First-principles data

Crystal  Space group  System  Theory  Remark  Result
process CH3C(O)OOH + GeH(OH)3 → CH3COOH + Ge(OH)4 in the aqueous phase  -  1 mol dm⁻³ in pure water, undissociated forms, no explicit solvent  LC-ωPBE-D3(BJ)/SMD//B3LYP-D4  checked against only a few measurements  Gibbs energy of reaction at 25 °C -378.9 kJ/mol
4H-SiC  -  Mn at the Si position, Si(h) site, total magnetization 2 μ_B (q = +1) and 3 μ_B (q = 0)  HSE06 + one-dimensional multiphonon theory  other routes probably dominate; such values missed their lab check badly, and real capture can be far faster  direct multiphonon capture cross-section at 300 K (hole capture at charge 0) 3.1e-20 cm²; direct multiphonon capture cross-section at 150 K (hole capture at charge 0) 3.4e-20 cm²; direct multiphonon capture cross-section at 450 K (hole capture at charge 0) 4e-20 cm²; direct multiphonon capture coefficient at 300 K (hole capture at charge 0) 2.9e-13 cm³/s; activation energy of the capture cross-section near 300 K (hole capture at charge 0) 0.01 eV
bare Cu(111) versus hydroxylated monoclinic ZrO2(-111), with 4.5 bridging OH per nm²  -  initial uptake of HfCl4 after the inhibitor 3-hexyne (100 Pa; a full layer wherever it stays), precursor partial pressure 10 Pa  transition-state theory on rev-vdW-DF2//r2SCAN+rVV10 (no better than guessing on published processes)  this method missed its lab check on sticking probabilities; first steps on ideal surfaces, not a film's selectivity; the limits are for a further step that takes 1 s or no time; this approach missed its lab check on selectivity; uptake on Cu(111) is rough; uptake on ZrO2 is rough  lower limit of log10 of the uptake rate on Cu(111) over that on ZrO2 (150 °C) -8.8; lower limit of log10 of the uptake rate on Cu(111) over that on ZrO2 (250 °C) -13.7; lower limit of log10 of the uptake rate on Cu(111) over that on ZrO2 (350 °C) -11.1; upper limit of log10 of the uptake rate on Cu(111) over that on ZrO2 (150 °C) 0.0; upper limit of log10 of the uptake rate on Cu(111) over that on ZrO2 (250 °C) -2.5; upper limit of log10 of the uptake rate on Cu(111) over that on ZrO2 (350 °C) -0.1
[Co(C2H8N2)(H2O)4]²⁺(aq)  -  octahedral, quartet, ligand bound by 2 amine N; ligand, in any protonation state: ethylenediamine  B3LYP-D4/C-PCM with 12 explicit outer waters  -  mean bond length from Co to the ligand's amine N 2.149 Å; mean bond length from Co to water 2.168 Å; number of hydrogen bonds donated to the outer waters 8; number of hydrogen bonds accepted from the outer waters 3
wurtzite AlN co-doped with Mg (16.7% of cation sites) and Ta (8.33% of cation sites)  -  uniform switching path through layered-hexagonal, (0001) film, ε_biax = +2%, one quasirandom Al36Mg8Ta4N48 cell  r²SCAN  the same calculation in r2SCAN+rVV10 missed its lab check; real films switch at far lower fields  intrinsic coercive field from the path's steepest slope (forward) 20.9 MV/cm; intrinsic coercive field from the path's steepest slope (backward) 19.4 MV/cm
reaction Mo((CH3)3CNH)(NH2)* + H* → Mo(NH2)* + (CH3)3CNH2* on Mo/N-terminated β-Mo2N(001)  -  -  harmonic transition-state theory on RPBE//rev-vdW-DF2  the program warned about an electronic state; only an estimate, as no saddle converged  log10 of the forward rate constant in s⁻¹ (200 °C, per site at unit coverages) -5.9; log10 of the forward rate constant in s⁻¹ (300 °C, per site at unit coverages) -2.5; log10 of the forward rate constant in s⁻¹ (400 °C, per site at unit coverages) -0.1
β-Si3N4  P6_3/m  N vacancy complexed with Mg at the Si position, 3-fold Si-coordinated N site, mean distance 1.73 Å, total magnetic moment 0 μB for q = +1 and 1 μB for q = 0  DD-r2SCAN  one charge is never the lowest (negative U); such values missed their lab check  vertical emission energy if radiative (electron capture at charge +1) 2.61 eV; vertical photoionization energy (electron release from charge 0) 6.58 eV; vertical emission energy if radiative (hole capture at charge 0) 0.37 eV; vertical photoionization energy (hole release from charge +1) 4.34 eV
C  Fd-3m  under [100] uniaxial tensile stress  r²SCAN  -  lowest phonon frequency (over a small supercell's wavevectors without the translations, negative if imaginary, at 30% tensile strain) 8.73 THz